First-principles data

When ZrO2 (monoclinic, P21/c) is measured, the thermal conductivity is 7.1 W/(m K) (ceramic, 298 K, undoped). At the r2SCAN level, m-zirconium(IV) oxide (at 5 GPa) shows a wavenumber of the lowest-lying optical phonon at the Brillouin zone centre (negative if imaginary) of 150.1 cm⁻¹, a Tr(κ_L)/3 at 300 K of 13.57 W m-1 K-1 and an orientation-averaged phonon thermal conductivity at 300 K for isotopically pure material of 13.74 W m-1 K-1. According to optPBE-vdW, Li2AuCu3 [P4/mmm] has a N(E) within ~0.2 eV of E_F of 0.295 states/eV per atom. According to HSE12s, AgPd [P4/nmm] (4 + 4 superlattice) has a computed band gap of 0.00 eV. At the LDA level, PbCd4Te4Se [Imm2] shows a formation enthalpy of -0.32 eV atom⁻¹. At the HSE06 level, FrBr2 [C2/m] (remark: without LO-TO splitting) shows a highest-frequency Γ mode without LO–TO splitting of 242 cm⁻¹. At the PET-OMat-S (machine-learned potential) level, V4CP2N [P-3m1] shows a formation enthalpy of -0.82 eV atom⁻¹. At the PET-OMAD-S (machine-learned potential) level, ordered NaBa0.5Sr0.5Bi [P-4m2] shows a VRH shear modulus G of 7.51 GPa, a polycrystalline Young's modulus (Hill) of 19.81 GPa, an elastic stiffness constant C11 of 26.69 GPa, an elastic stiffness constant C12 of 16.29 GPa, an elastic stiffness constant C13 of 11.75 GPa and an elastic stiffness constant C33 of 30.48 GPa. According to PET-OMat-S (machine-learned potential), LaSc2Al3 [P4/mmm] has a VRH shear modulus G of 30.11 GPa, a polycrystalline Young's modulus (Hill) of 78.48 GPa, an elastic stiffness constant C11 of 72.36 GPa, an elastic stiffness constant C12 of 63.97 GPa, an elastic stiffness constant C13 of 58.55 GPa and an elastic stiffness constant C33 of 93.71 GPa.